When Cd31Be8IrTe40 in P1 is calculated with r2SCAN+rVV10, the magnetization M is 0.00 μB per atom.
When the (131) surface of CsLu2CuSe4 in Cmcm is calculated with r2SCAN meta-GGA, the surface energy σ is 0.47 J/m^2.